| Compound | System | Theory | Remark | Result |
|---|---|---|---|---|
| amorphous SiO2 with 4.1 OH per nm² | reaction [C2H3O2]* + Ru(dmbd)(CO)3 → [C2H3O2]Ru(dmbd)(CO)2* + CO (Ru(dmbd)(CO)3 = tricarbonyl(2,3-dimethylbutadiene)ruthenium) at a full inhibitor layer of acetic acid (bound by AcOH + OH* → C2H3O2* + H2O; 3.4 per nm²), less one molecule per cell,, 1.45 nm² cell | optB88-vdW//r2SCAN+rVV10 | not checked against measurements; one patch of a glass that a learned potential made; the slab has a lower form | reaction energy to the adsorbed products, relative to the separated reactants 0.36 eV; overall reaction energy, separated reactants to separated products 0.61 eV |
| *SiH(CH3)3 → *Si(CH3)3 + *H over Ru(0001) | - | r2SCAN+rVV10//rev-vdW-DF2 | not checked against measurements | ΔEr (each adsorbed species calculated separately) -1.64 eV |
| decomposition of adsorbed SiHOCH(CH2N(CH3)2)(CH3) to adsorbed 1-dimethylamino-2-propoxide and adsorbed SiH on Cu(111) | dmap: 1-dimethylamino-2-propoxide | RPBE//rev-vdW-DF2 | not checked against measurements | ΔEr (each adsorbed species calculated separately) 0.94 eV |
| elementary step Ti(NH3)Cl* → Ti(NH3)* + Cl* at the N/Ti-terminated (100) surface of TiN | - | r2SCAN+rVV10//rev-vdW-DF2 | this method puts whole depositions too far uphill | ΔEr (each adsorbed species calculated separately) 1.32 eV |
| a-Al2O3 with an OH site density of 7.2 sites/nm² | reaction O-H* + HfCp2Me2 → O-Hf(C5H5)Me2* + CpH (HfCp2Me2 = bis(cyclopentadienyl)dimethylhafnium), A = 1.11 nm² per cell | ωB97M-V//r2SCAN+rVV10 | not checked against measurements; one patch of a glass that a learned potential made; the slab has a lower form | reaction energy to the adsorbed products, relative to the separated reactants -1.22 eV; overall reaction energy, separated reactants to separated products -0.46 eV; energy of the separated products relative to the separated reactants, with surface annealing -0.65 eV; desorption energy E_des of the gas-phase product 0.76 eV |
| MoO2Cl2(a) + SiH3(a) → MoO2Cl(a) + SiH3Cl(a) on a Mo(321) surface | - | optB88-vdW//rev-vdW-DF2 | this method puts whole depositions too far uphill | ΔEr (each adsorbed species calculated separately) 1.12 eV |
| reaction CH3NH2* → CH3* + NH2* on Si-terminated MnP-type RhSi(011) (axes b < a < c) | - | rev-vdW-DF2 | not checked against measurements | ΔEr (each adsorbed species calculated separately) -0.66 eV |
| bare W(110) | reaction OctSH → C8H17S* + H* (by S-H scission; OctSH = 1-octanethiol), 1.48 nm² cell | r2SCAN+rVV10 | not checked against measurements | reaction energy to the adsorbed products, relative to the separated reactants -4.17 eV |